First-principles data

## Ag<sub>7</sub>Cu (Fmmm)
GFN1-xTB (tight binding) results
lowest optical phonon at the zone centre (negative if imaginary): 52.77 cm⁻¹

## Pd<sub>7</sub>Sn (Fm-3m)
hybrid DFT (HSE06) results
calculated band gap: 0.00 eV

## Ti<sub>4</sub>CuTe<sub>8</sub> (F-43m)
hybrid DFT (HSE06) results
calculated band gap: 0.00 eV

## HfPtSSe3 (Pm)
BEEF-vdW results
shear modulus (Hill average): 12.78 GPa
Young's modulus (Hill average): 31.87 GPa
Poisson's ratio (Hill average): 0.247

## PtTe<sub>5</sub> (Cmmm)
DFT (PBEsol) results
density of states within about 0.2 eV of the Fermi level: 0.333 states/eV per atom

## Ag<sub>2</sub>Cu<sub>4</sub>Al (R3m)
PET-OMat-S (machine-learned potential) results
formation energy: 0.05 eV per atom

## Ru3PtAl4 (R-3m), +0.75% biaxial strain in the (0001) plane
DFT (r2SCAN) results
lattice constant a: 4.259 Å
lattice constant c: 20.64 Å
density: 9.314 g/cm³
mean distance to the nearest neighbour: 2.557 Å
shortest distance from Ru to its first shell of neighbours: 2.517 Å
longest distance from Ru to its first shell of neighbours: 3.033 Å

## MoMnFeZn (F-43m), -3% biaxial strain in the (001) plane
DFT (PBEsol) results
volume: 11.9 Å³ per atom

## ZrAgSn (Pnma)
DFT (r2SCAN) results
density of states within about 0.4 eV of the Fermi level: 0.401 states/eV per atom

## hcp Zn (P63/mmc)
MN15-L results
density of states within about 0.2 eV of the Fermi level: 0.178 states/eV per atom
mean Fermi velocity: 14.98 10⁵ m/s

## Y<sub>3</sub>SiN (Pm-3m)
N12 results
volume: 19.6 Å³ per atom

## brookite (TiO<sub>2</sub>), +3.38% shear strain between [001] and [010]
Buckingham (force field) results
energy relative to the unstrained cell: 5.953 meV/atom
shear stress: 5.334 GPa

## Co<sub>2</sub>NiIr<sub>2</sub>Al<sub>5</sub> (P-1), C2/m order
hybrid DFT (HSE06) results
net magnetic moment: 0.22 μB per atom

## NbFe<sub>6</sub>Ge<sub>4</sub>Si<sub>2</sub> (P6/mmm)
PBEsol+DMFT results
largest lasting moment of a d shell in the paramagnet: 0.913 μB
largest instantaneous moment of a d shell: 1.885 μB
mass enhancement of the quasiparticles: 2.217

## In3GaSb4 (I-42m), +2% uniaxial strain along [110]
DFT (r2SCAN) results
remark: doubtful: the gap is so narrow that the bands may be crossed or inverted
calculated smallest direct gap: 0.042 eV

## C<sub>10</sub>H<sub>4</sub>N<sub>4</sub>S<sub>4</sub> (P2<sub>1</sub>/c)
r²SCAN+rVV10 results
remark: doubtful
hole mass (harmonic mean over directions): 1.108 m_e